Computed values

With PBEsol on HSE06 geometries, we obtain for the vacancy-hafnium pair (V_Al–Hf_Al) in 2H-AlN (charge -1, spin 1/2, about C1 symmetry, nucleus: Al with 4 N at 1.87 to 1.89 Å, 1.89 Å from the atom with the most spin) (remark: the sign means little, as η is near 1) a quadrupole coupling constant C_Q(²⁷Al) of -4.03 MHz.